DFT results

We ran HSE06 hybrid DFT on Cs₂Nd₂(SeO₃)(TeO₃)I₄ [#11] (remark: 4f levels left out) and found that its theoretical band gap including spin-orbit coupling is 4.28 eV.

When Zn₂SeS [#115] (temperature: 300) is calculated with HSE06 hybrid DFT, the c-axis lattice thermal conductivity at room temperature from the Boltzmann transport equation with HSE06 is 16.53 W/(m·K) and the Δκ_L/κ_L from natural to isotopically pure composition (HSE06, 300 K) is 5.0 %.

We ran DFT-LDA on Nb₆SnAs [#210] and found that its shear modulus μ is 83 GPa and its Young's modulus of elasticity is 219 GPa.

We ran r2SCAN meta-GGA on BiBO3 [Cc] and found that its ΔE_f is -1.98 eV/atom.